formula  system  theory  remark  result
amorphous Ga-Zn oxide (Ga:Zn = 2:1)  O atom (bonded to 2 Ga at 1.80 to 1.82 Å), defect-free, quenched sample 8  HSE06 on r2SCAN geometries  such values missed their lab check; a learned potential made the glass  electric quadrupole coupling constant C_Q of the O-17 nucleus 5.19 MHz
amorphous GaZnO_x (Ga/Zn = 1/2)  O atom (of a hydroxyl; neighbours Zn at 2.00 Å (which has 5 O), Zn at 2.03 Å (4 O); H at 0.974 Å; 0.97 Å from the defect) at interstitial H (charge -1; as a hydroxyl; nearest metals Zn at 2.4 Å, Zn at 2.4 Å, Zn at 2.7 Å, Zn at 2.9 Å and Ga at 3.3 Å)  HSE06 on r2SCAN geometries  such values missed their lab check; a learned potential made the glass; metals trap two of the electrons, and in HSE06 such forms are almost never as stable as charge +1; includes a lasting rearrangement of the glass  electric quadrupole coupling constant C_Q of the O-17 nucleus 7.35 MHz; electric field gradient asymmetry parameter 0.62
amorphous In-Ga-Zn-O (In:Ga:Zn = 1:3:2)  O atom (bonded to 1 In, 1 Ga and 1 Zn at 1.82 to 2.08 Å), quenched structure 8, no defects  HSE06 on r2SCAN geometries  such values missed their lab check; a learned potential made the glass  electric quadrupole coupling constant C_Q of the O-17 nucleus 4.61 MHz
amorphous In-Ga-Zn-O (In:Ga:Zn = 1:4:1)  O atom (bonded to 1 In and 2 Ga; 3.98 Å from the defect) at interstitial H (charge -1; as H on metal; nearest metals Zn at 1.7 Å, In at 1.8 Å, Ga at 2.8 Å, Ga at 2.9 Å and Ga at 3.4 Å)  DFT (r2SCAN)  such values missed their lab check; a learned potential made the glass; usually not the lowest form at this charge  electric quadrupole coupling constant C_Q of the O-17 nucleus 5.86 MHz; electric field gradient asymmetry parameter 0.81
amorphous InZnO_x (In/Zn = 5/1)  O atom (bonded to 3 In and 1 Zn; 3.66 Å from the defect) at an O vacancy with one H 2.8 Å away (charge -1; as H on metal; the missing O was bonded to 2 In and 1 Zn; the metals nearest to the vacant site are In at 1.8 Å, Zn at 1.9 Å, In at 2.5 Å, Zn at 2.7 Å and In at 3.6 Å)  LAK on r2SCAN geometries  such values missed their lab check; a learned potential made the glass; it may ionize in a larger cell; metals trap two of the electrons, and in HSE06 such forms are almost never as stable as charge +1  electric quadrupole coupling constant C_Q of the O-17 nucleus 2.83 MHz
amorphous In-Ga-Zn-O (In:Ga:Zn = 3:1:1)  O atom (bonded to 3 In and 1 Zn; 3.69 Å from the defect) at an O vacancy with one H 3.6 Å away (charge -1; as H on metal; the missing O was bonded to 2 In and 1 Zn; the metals nearest to the vacant site are In at 1.6 Å, In at 2.1 Å, In at 2.2 Å, Zn at 2.6 Å and Zn at 3.1 Å)  LAK on r2SCAN geometries  such values missed their lab check; a learned potential made the glass; it may ionize in a larger cell; metals trap two of the electrons, and in HSE06 such forms are almost never as stable as charge +1  electric quadrupole coupling constant C_Q of the O-17 nucleus 2.80 MHz
amorphous InGaO_x (In/Ga = 2/1)  O atom (bonded to 2 In and 1 Ga; 3.16 Å from the defect) at an O vacancy with one H 4.4 Å away (charge +1; as H on metal; the missing O was bonded to 1 In and 2 Ga; the metals nearest to the vacant site are Ga at 2.1 Å, Ga at 2.5 Å, In at 2.7 Å, In at 3.1 Å and Ga at 3.2 Å)  DFT (r2SCAN)  such values missed their lab check; a learned potential made the glass  electric quadrupole coupling constant C_Q of the O-17 nucleus 4.84 MHz; electric field gradient asymmetry parameter 0.24
amorphous InZnO_x (In/Zn = 1/2)  O atom (bonded to 2 In and 2 Zn; 3.35 Å from the defect) at an O vacancy (charge 0; the missing O was bonded to 2 In and 2 Zn; nearest metals Zn at 1.7 Å, In at 2.1 Å, In at 2.1 Å, Zn at 2.7 Å and Zn at 3.3 Å)  HSE06 on r2SCAN geometries  such values missed their lab check; a learned potential made the glass; it may ionize in a larger cell  electric quadrupole coupling constant C_Q of the O-17 nucleus -1.35 MHz
amorphous In-Ga-Zn-O (In:Ga:Zn = 2:1:3)  O atom (bonded to 3 In and 1 Zn at 1.90 to 2.28 Å), quenched structure 3, no defects  HSE06 on r2SCAN geometries  such values missed their lab check; a learned potential made the glass  electric quadrupole coupling constant C_Q of the O-17 nucleus 1.54 MHz
amorphous In-Ga oxide (In:Ga = 1:2)  O atom (bonded to 2 In and 1 Ga; 2.48 Å from the defect) at interstitial H (charge +1; as a hydroxyl; nearest metals Ga at 2.3 Å, Ga at 2.4 Å, In at 2.5 Å, Ga at 3.0 Å and In at 3.0 Å)  LAK on r2SCAN geometries  such values missed their lab check; a learned potential made the glass  electric quadrupole coupling constant C_Q of the O-17 nucleus -3.71 MHz
amorphous Ga-Zn oxide (Ga:Zn = 1:5)  O atom (bonded to 1 Ga and 2 Zn; 2.56 Å from the defect) at an O vacancy holding one H (charge -1; as H on metal; the missing O was bonded to 1 Ga and 3 Zn; nearest metals Ga at 1.7 Å, Zn at 1.8 Å, Zn at 2.3 Å, Zn at 2.6 Å and Zn at 3.1 Å)  HSE06 on r2SCAN geometries  such values missed their lab check; a learned potential made the glass; it may ionize in a larger cell; metals trap two of the electrons, and in HSE06 such forms are almost never as stable as charge +1  electric quadrupole coupling constant C_Q of the O-17 nucleus 4.53 MHz
amorphous In-Ga-Zn oxide (In:Ga:Zn = 2:3:1)  O atom (of a hydroxyl; neighbours Zn at 2.02 Å (which has 4 O), In at 2.19 Å (6 O), In at 2.25 Å (6 O); H at 1.017 Å; 1.02 Å from the defect) at interstitial H (charge +1; as a hydroxyl; nearest metals Ga at 2.5 Å, In at 2.6 Å, Zn at 2.7 Å, In at 2.8 Å and Ga at 2.8 Å)  LAK on r2SCAN geometries  such values missed their lab check; a learned potential made the glass  electric quadrupole coupling constant C_Q of the O-17 nucleus -3.72 MHz; electric field gradient asymmetry parameter 0.24